First-principles data

## monoclinic In2Pd4Ti3ZrSb2 (C2)
r2SCAN results
hole mass (harmonic mean over directions): 0.861 m_e

## tetragonal NbTl2CsTe4 (I-42m)
r2SCAN results
formation energy: -0.6 eV per atom

## rhombohedral ZrHf3CN2 (R3m), (11-20)-oriented surface, 6.4 Å slab
HSE06 results
remark: doubtful: it includes the strain energy of another functional's geometry
surface energy: 2.6 J/m²

## tetragonal Bi2Sr4Sb (I-42d), neutral interstitial Sr (Sr_i), 28-atom cell, μ_i = μ_i(pure element)
PET-MAD-S 1.6 (machine-learned potential) results
formation energy: 0.0 eV

## BaSrNCl (R3m)
optB88-vdW results
remark: doubtful: it includes the strain energy of another functional's geometry
formation energy: -1.6 eV per atom

## Pb4Cd2SnTe7 (Cm), Ag substituting for Pb (site 2 of 4), 1 in 12
LDA results
substitution energy: 1.0 eV

## tetragonal Ir2RuNb (P4/mmm), neutral Nb on the Ru site (Nb_Ru), 32-atom host supercell
r2SCAN+D3(BJ)+SOC results
density of states within about 0.4 eV of the Fermi level: 0.656 states/eV per atom

## trigonal AlLaSi2 (P-3m1), (11-20)-oriented surface, 4.2 Å slab
rev-vdW-DF2 results
density of states within about 0.2 eV of the Fermi level: 0.592 states/eV per atom

## Ni5SiSe2, sheet
HSE12 results
calculated gap between filled and empty levels: 0.000 eV

## cubic ZnCuLaMg (F-43m), neutral Cu on the Mg site (Cu_Mg), 32-atom host supercell
r2SCAN results
density of states within about 0.4 eV of the Fermi level: 0.546 states/eV per atom

## trigonal AuNi3YB (P-31m), C dopant on a B site (C_B), 1/6 substitution
SCAN+rVV10 results
density of states within about 0.4 eV of the Fermi level: 0.441 states/eV per atom

## tetragonal NiSiGe (P4/mmm)
HSE06 results
calculated band gap: 0.0 eV